DFT results

RuPtP(1 1 0) slab in F-43m, no. 216, film thickness 3.9 Å / HSE06 (remark: doubtful: it includes the strain energy of another functional's geometry) / surface formation energy: 2.0 J/m2
CoGa2Al6 in Immm / MACE-MPA-0 (machine-learned potential) / lowest zone-centre optic mode frequency (negative when imaginary): 88.64 cm-1
PdCu4Zn5, (110) film, about 8 Å thick, with Al for the outermost Zn / HSE06 (remark: doubtful) / density of states N(E) averaged over approximately E_F ± 0.2 eV: 0.217 states/eV per atom
AgCuZnSnSe4 in I-4, Bi substituting for Sn, 1 in 4 / r²SCAN / ΔE_sub: 1.0 eV
BaTiP2O8 in P-3 / LDA / formation energy per atom: -3.1 eV per atom
Hf3Co2PtGe3 in Amm2 / r²SCAN / average distance between Co and its 12 nearest neighbours: 2.771 Å
NbPdSi(10-10) slab in P-62m, no. 189, film thickness 9.2 Å / r²SCAN+rVV10 / WF: 4.4 eV
Ca3AuIn3Ge2 in P-62m / PBEsol / average volume per atom: 23 A^3/atom
WCu₄ in C2/m, no. 12 / r²SCAN / c lattice constant: 10.58 Å / mass per unit volume: 11.45 g/cc / average nearest-neighbour interatomic distance: 2.534 Å / average distance between W and its 12 nearest neighbours: 2.680 Å
Li2O in Fm-3m, Si substituting for O, 1 in 16 / HSE06 / total spin magnetic moment of the cell: 2 μ_B / maximum local spin moment: 0.519 μ_B
SrHOI in Pnma, (110) surface, 9.2 Å film / HISS / electron affinity: 2.0 eV
HgTeCl in P-1, no. 2, nanosheet, 2-layer stack / HSE06+D3 / theoretical band gap: 1.7 eV
SrY₂F₈(0 0 1) slab in C2, no. 5, film thickness 10.3 Å / LDA / ionization energy: 8.5 eV
ordered Ta₀.₅Nb₀.₅W(1 1 0) slab in Fm-3m, no. 225, film thickness 11.3 Å / LDA (remark: doubtful: it includes the strain energy of another functional's geometry) / surface formation energy: 3.2 J/m2
MgZrRh in Pnma, no. 62 / PET-MAD-S 1.6 (machine-learned potential) / lowest zone-centre optic mode frequency (negative when imaginary): 71.14 cm-1
Ba₁₀Sr₅O₁₃Br₂ in C2/m, no. 12, close dopant pair / MS0 (remark: doubtful: it includes the strain energy of another functional's geometry) / pair binding energy (negative = bound): -0.496 eV
Al₉NiPt₅ in R3, no. 146 / HSE06 / theoretical band gap: 0.0 eV
TiNiSnS₃ in P2₁/m, no. 11, nanosheet, 1L / vdW-DF2 / WF: 4.2 eV
ordered In₀.₂₅Ga₀.₂₅Al₀.₅P in Pmm2, no. 25, Ru_{Ga} center, 1/4 substitution / r²SCAN+rVV10 / ΔE_sub: 2.2 eV
Sr₂MnO₃F(1 0 0) slab in P4/nmm, no. 129, film thickness 3.8 Å / r²SCAN (remark: not the ground state) / ionization energy: 3.8 eV
LaRu₂GeN in Cmcm, no. 63 / rev-vdW-DF2 / density of states N(E) averaged over approximately E_F ± 0.2 eV: 0.476 states/eV per atom
TlAlPo2 in I4/mcm, (101) surface, 10.7 Å film / SCAN+rVV10 (remark: doubtful: it includes the strain energy of another functional's geometry) / surface formation energy: 0.5 J/m2
ZrTiI4, sheet / PBEsol / electron affinity: 3.8 eV
SrNb2O6 in C2/m / MACE-MPA-0 (machine-learned potential) / G_VRH: 39.91 GPa / E_Hill: 103.6 GPa / frequency of the highest optical mode at Γ in the computed cell: 794.3 cm-1 / isotropic Poisson ratio (VRH): 0.297 / speed of sound (longitudinal, polycrystalline): 5.569 km/s / transverse acoustic velocity v_T in polycrystalline form: 2.991 km/s
WMoCrC₃ in P-6, no. 174, Ni_{Cr} center, 1/6 substitution / HSEsol / density of states N(E) averaged over approximately E_F ± 0.4 eV: 0.225 states/eV per atom
barium aluminum sulfide(1 0 0) slab in P4/nbm, no. 125, film thickness 11.5 Å / r²SCAN / ionization energy: 6.4 eV
Ir₂In₃, (0001) slab, roughly 11 Å in thickness, outermost In sites occupied by Ga / v2-sregTM / theoretical band gap: 0.0 eV
rutile TiO2 in P42/mnm, (001) surface, 7.4 Å film / r²SCAN+rVV10 / electron affinity: 4.1 eV [experiment: TiO2 (rutile, P42/mnm): electron affinity 3.9 eV (approximate)]
YSI in Pmmn, sheet, 1 layer / HSE06+D3 / theoretical band gap: 3.8 eV
Yb2Pd2In in P4/mbm, Mg substituting for In, 1 in 6 / HSEsol (remark: doubtful) / density of states N(E) averaged over approximately E_F ± 0.4 eV: 0.375 states/eV per atom
SrLa₂Ag(1 1 0) slab in P4mm, no. 99, film thickness 8.0 Å / r²SCAN+D3(BJ)-ATM+SOC / theoretical band gap: 0.0 eV
ZrNiSi in P4/nmm, no. 129, Pt_{Ni} center, 1/8 substitution / PBEsol / density of states N(E) averaged over approximately E_F ± 0.4 eV: 0.590 states/eV per atom